Calculated properties

## ZrMoSb4 (Cm)
DFT-r2SCAN results
volume-normalised absorption cross-section of a small spherical particle in water over 400–700 nm: 8.5 μm²/μm³
volume-normalised absorption cross-section of a small spherical particle in water over 700–1350 nm: 2.6 μm²/μm³

## Cu2S (P21)
DFT-r2SCAN results
volume-normalised absorption cross-section of a small spherical particle in water over 400–700 nm: 8.7 μm²/μm³
volume-normalised absorption cross-section of a small spherical particle in water over 700–1350 nm: 3.0 μm²/μm³

## Ag2CuS2 (Immm)
DFT-r2SCAN results
volume-normalised absorption cross-section of a small spherical particle in water over 400–700 nm: 16 μm²/μm³
volume-normalised absorption cross-section of a small spherical particle in water over 700–1350 nm: 11 μm²/μm³

## HfVW (Imma)
DFT-r2SCAN results
volume-normalised absorption cross-section of a small spherical particle in water over 400–700 nm: 9.9 μm²/μm³
volume-normalised absorption cross-section of a small spherical particle in water over 700–1350 nm: 4.1 μm²/μm³

## Sc6Au5Sn (Immm)
DFT-r2SCAN results
volume-normalised absorption cross-section of a small spherical particle in water over 400–700 nm: 19 μm²/μm³
volume-normalised absorption cross-section of a small spherical particle in water over 700–1350 nm: 10 μm²/μm³

## TmRhAl (Pnma)
DFT-r2SCAN results
volume-normalised absorption cross-section of a small spherical particle in water over 400–700 nm: 15 μm²/μm³
volume-normalised absorption cross-section of a small spherical particle in water over 700–1350 nm: 4.6 μm²/μm³

## HfTiMoRh (F-43m)
DFT-r2SCAN results
volume-normalised absorption cross-section of a small spherical particle in water over 400–700 nm: 9.4 μm²/μm³
volume-normalised absorption cross-section of a small spherical particle in water over 700–1350 nm: 4.1 μm²/μm³

## Ca2SnGe (Amm2)
DFT-r2SCAN results
volume-normalised absorption cross-section of a small spherical particle in water over 400–700 nm: 9.8 μm²/μm³
volume-normalised absorption cross-section of a small spherical particle in water over 700–1350 nm: 4.8 μm²/μm³

## Sr3AuN (Pm-3m)
r2SCAN+rVV10 results
volume-normalised absorption cross-section of a small spherical particle in water over 400–700 nm: 23 μm²/μm³
volume-normalised absorption cross-section of a small spherical particle in water over 700–1350 nm: 25 μm²/μm³

## PdAgAu4 (C2/m)
DFT-r2SCAN results
volume-normalised absorption cross-section of a small spherical particle in water over 400–700 nm: 26 μm²/μm³
volume-normalised absorption cross-section of a small spherical particle in water over 700–1350 nm: 4.3 μm²/μm³

## ordered Cu3Sn0.5Ge0.5 (Pmm2)
DFT-r2SCAN results
volume-normalised absorption cross-section of a small spherical particle in water over 400–700 nm: 15 μm²/μm³
volume-normalised absorption cross-section of a small spherical particle in water over 700–1350 nm: 6.0 μm²/μm³

## ordered Ba0.5Sr0.5LaSe2 (P2/m)
r2SCAN+rVV10 results
volume-normalised absorption cross-section of a small spherical particle in water over 400–700 nm: 9.3 μm²/μm³
volume-normalised absorption cross-section of a small spherical particle in water over 700–1350 nm: 29 μm²/μm³

## La2RhIr3Si4 (P-4m2)
DFT-r2SCAN results
volume-normalised absorption cross-section of a small spherical particle in water over 400–700 nm: 15 μm²/μm³
volume-normalised absorption cross-section of a small spherical particle in water over 700–1350 nm: 7.0 μm²/μm³

## ScPt2Al4 (Pnma)
DFT-r2SCAN results
volume-normalised absorption cross-section of a small spherical particle in water over 400–700 nm: 18 μm²/μm³
volume-normalised absorption cross-section of a small spherical particle in water over 700–1350 nm: 5.8 μm²/μm³

## BaRhIn (Pnma)
DFT-r2SCAN results
volume-normalised absorption cross-section of a small spherical particle in water over 400–700 nm: 18 μm²/μm³
volume-normalised absorption cross-section of a small spherical particle in water over 700–1350 nm: 5.5 μm²/μm³

## HoPt2Si (Pnma)
DFT-r2SCAN results
volume-normalised absorption cross-section of a small spherical particle in water over 400–700 nm: 14 μm²/μm³
volume-normalised absorption cross-section of a small spherical particle in water over 700–1350 nm: 5.2 μm²/μm³

## Ca3Rh4Sb4 (Immm)
DFT-r2SCAN results
volume-normalised absorption cross-section of a small spherical particle in water over 400–700 nm: 19 μm²/μm³
volume-normalised absorption cross-section of a small spherical particle in water over 700–1350 nm: 7.5 μm²/μm³

## Y6InGe2Se3 (C2/m)
r2SCAN+rVV10 results
volume-normalised absorption cross-section of a small spherical particle in water over 400–700 nm: 19 μm²/μm³
volume-normalised absorption cross-section of a small spherical particle in water over 700–1350 nm: 8.8 μm²/μm³

## ScAgGa2 (Pnma)
DFT-r2SCAN results
volume-normalised absorption cross-section of a small spherical particle in water over 400–700 nm: 11 μm²/μm³
volume-normalised absorption cross-section of a small spherical particle in water over 700–1350 nm: 3.2 μm²/μm³

## Ba2PtAuZn6 (Fm-3m)
DFT-r2SCAN results
volume-normalised absorption cross-section of a small spherical particle in water over 400–700 nm: 12 μm²/μm³
volume-normalised absorption cross-section of a small spherical particle in water over 700–1350 nm: 6.3 μm²/μm³

## CaRhGeSi2 (I4mm)
DFT-r2SCAN results
volume-normalised absorption cross-section of a small spherical particle in water over 400–700 nm: 17 μm²/μm³
volume-normalised absorption cross-section of a small spherical particle in water over 700–1350 nm: 5.0 μm²/μm³

## HfRuSi2 (Immm)
DFT-r2SCAN results
volume-normalised absorption cross-section of a small spherical particle in water over 400–700 nm: 13 μm²/μm³
volume-normalised absorption cross-section of a small spherical particle in water over 700–1350 nm: 5.9 μm²/μm³

## Zr4NbTe4 (I4/m)
DFT-r2SCAN results
volume-normalised absorption cross-section of a small spherical particle in water over 400–700 nm: 20 μm²/μm³
volume-normalised absorption cross-section of a small spherical particle in water over 700–1350 nm: 6.1 μm²/μm³

## Ba2Pt4AgZn3 (P-4m2)
DFT-r2SCAN results
volume-normalised absorption cross-section of a small spherical particle in water over 400–700 nm: 19 μm²/μm³
volume-normalised absorption cross-section of a small spherical particle in water over 700–1350 nm: 5.9 μm²/μm³